First-principles data

[RPBE] 2H-Se2W, substitutional tantalum on the tungsten site neighboring substitutional phosphorus on the selenium site, 2H, expt. lattice constants, q = 0, Cs defect symmetry: mean separation of the defect's phosphorus atom from 2 neighbouring tungsten atoms = 2.390 Å